formula  system  theory  remark  result
hydroxylated monoclinic HfO2(-111), with 2.3 terminal OH and 2.3 bridging OH per nm²  band of the antisymmetric Hf-O stretch of O bonded to three Hf and Ti (mixed with the Hf-O stretch of O bonded to Hf and Ti; Ti-O stretch of O bonded to three Hf and Ti; one mode per cell) at the reacting site after the step O-H* + TiCl4 → O-TiCl3* + HCl, 1.3 nm² cell  rev-vdW-DF2  such values missed their lab check in r2SCAN+rVV10; the product may have lower forms; less sure, as it couples to atoms that were held  harmonic wavenumber 515 cm-1
bare tetragonal SrTiO3(001), TiO2-ended  ordered monolayer of the alcohol C8H18O (R-OH → RO* + H*, R = octyl, H* on a surface anion), 3.3 molecules per nm², 1 per cell  rev-vdW-DF2  this kind of calculation missed its lab check; such changes were mostly too negative  change in work function on coating (the step in the vacuum level, with no band bending) -0.68 eV
wurtzite AlN  Al_N, total magnetic moment 2 μB for q = 0 and 1 μB for q = -1  HISS  from an extrapolated curve; such barriers missed their lab check, and real ones can be far lower  classical capture barrier from the configuration-coordinate curves (electron capture at charge 0) 0.64 eV
hydroxylated anatase TiO₂(001) slab with 4.7 terminally bound OH per nm² of surface  surface O atom (bonded to Ti, and to Zr of the adsorbate; accepting an H bond from O; 0.1 Å above the adsorbate-free surface's top heavy atom) beside reacted ZrCp(NMe2)3 (turned into C11H24N3Zr (with H from the slab, on O)), θ = 0.78 nm⁻²  r2SCAN ΔSCF on r2SCAN+rVV10 geometries  its lab check passed, but had no case like this; the real surface's full reconstruction is left out; other products may be lower  core-level O 1s binding energy (from the vacuum level of the adsorbate-free surface, calibrated to one measured line) 535.18 eV; core-level O 1s binding-energy shift (relative to the substrate's own line) -0.47 eV; initial-state part of the O 1s shift (relative to the substrate's own line) -0.66 eV; final-state (screening) part of the O 1s shift (relative to the substrate's own line) 0.19 eV